{"formula": "ZrSSe", "case": "2D form", "xc": "optB88-vdW", "remark": "doubtful", "ionization potential (IP) [eV]": 6.16}
{"formula": "Bi4Se3Te3", "case": "sheet, on the lattice of Bi4S3Te3", "xc": "HSE06 hybrid DFT", "ionization potential (IP) [eV]": 5.99}
{"formula": "MoSSe", "case": "2D form, ε_yy = +2%, other strain components zero, y in-plane and ⊥ shortest lattice vector", "xc": "GGA-PBEsol", "remark": "doubtful", "ionization potential (IP) [eV]": 6.06}
{"formula": "Sb2Te3", "case": "sheet", "xc": "HSE06@PBE", "ionization potential (IP) [eV]": 5.21}
{"formula": "AgBiCl4", "case": "sheet, +4% uniaxial strain along a shortest lattice vector", "xc": "r2SCAN meta-GGA", "ionization potential (IP) [eV]": 6.54}
{"formula": "GeYSbTe4", "case": "sheet", "xc": "DFT-LDA", "remark": "doubtful", "ionization potential (IP) [eV]": 5.32}
{"formula": "HfPtS₄", "case": "2D form, strained +1% along both in-plane axes", "xc": "RPBE", "ionization potential (IP) [eV]": 6.24}
{"formula": "MoS2", "case": "sheet, +3.6% biaxial strain in its plane", "xc": "GGA-PBE", "ionization potential (IP) [eV]": 5.71}
{"formula": "YSnSbS₄", "case": "2D form, keeping the ScSnSbS₄ lattice", "xc": "WC", "remark": "doubtful", "ionization potential (IP) [eV]": 5.42}
{"formula": "BiSbSe3", "case": "sheet, -2% biaxial strain in its plane", "xc": "GGA-PBE", "ionization potential (IP) [eV]": 5.55}
{"formula": "CoBr₂", "case": "2D form", "xc": "r2SCAN meta-GGA", "ionization potential (IP) [eV]": 6.72}
{"formula": "HfS₂", "case": "2D form, strained +0.75% along both in-plane axes", "xc": "GGA-PBEsol", "ionization potential (IP) [eV]": 6.37}
{"formula": "Hf₂SnS₃Se₃", "case": "2D form, strained -3% along both in-plane axes", "xc": "HSE06@PBE", "ionization potential (IP) [eV]": 6.14}
{"formula": "HfZrSe₄", "case": "2D form, strained +0.8% along both in-plane axes", "xc": "GGA-PBE", "ionization potential (IP) [eV]": 5.67}
{"formula": "SnS₂", "case": "2D form, strained +3% along both in-plane axes", "xc": "DFT-LDA", "ionization potential (IP) [eV]": 7.10}
{"formula": "ZrSnS₄", "case": "2D form", "xc": "GGA-PBE", "ionization potential (IP) [eV]": 6.48}
{"formula": "WSSe", "case": "2D form, uniaxial ε = +4% along the shortest lattice translation", "xc": "WC", "ionization potential (IP) [eV]": 5.39}
{"formula": "Ge2Bi3SbTe8", "case": "sheet, +1.5% biaxial strain in its plane", "xc": "HSE06@PBE", "ionization potential (IP) [eV]": 5.32}
{"formula": "WS₂", "case": "2D form, strained +2% along both in-plane axes", "xc": "WC", "ionization potential (IP) [eV]": 5.66}
{"formula": "PtMoSe₃Te", "case": "2D form", "xc": "DFT-LDA", "remark": "doubtful", "ionization potential (IP) [eV]": 5.58}
{"formula": "Mo2SeS3", "case": "sheet, +1.6% uniaxial strain along a shortest lattice vector, other dimensions held", "xc": "PW91", "ionization potential (IP) [eV]": 5.80}
{"formula": "GeSb₂S₄", "case": "2D form, in-plane uniaxial ε = -2.4%, ⊥ shortest lattice translation", "xc": "r2SCAN+rVV10", "remark": "doubtful", "ionization potential (IP) [eV]": 5.11}
{"formula": "Bi₂Se₃", "case": "2D form", "xc": "r2SCAN+D3(BJ)", "ionization potential (IP) [eV]": 6.18}
{"formula": "PbBi₂Te₄", "case": "2D form", "xc": "GGA-PBE", "ionization potential (IP) [eV]": 5.36}